Calculations on N on O's site in amorphous In-Ga-Zn oxide (In:Ga:Zn = 10:1:1) (at an O site originally bonded to In at 2.07 Å, In at 2.10 Å, In at 2.16 Å) with DFT-r2SCAN (remark: a learned potential made the glass; not checked against measurements, and a related check on crystals missed; one site in one model; in a larger cell the conduction band may take its electrons) yield a transition level above valence band (+1/-1) of 1.02 eV.
With DFT-r2SCAN, we obtain for ruthenium (Ru) in P63/mmc (in tension along [10-10], other stresses relaxed) a strain energy (at 1% tensile strain) of 2.0 meV/atom, a strain energy (at 2.5% tensile strain) of 12.5 meV/atom, a strain energy (at 5% tensile strain) of 47.5 meV/atom, a strain energy (at 7.5% tensile strain) of 100.4 meV/atom, a strain energy (at 10% tensile strain) of 166.3 meV/atom and a strain energy (at 12.5% tensile strain) of 241.2 meV/atom.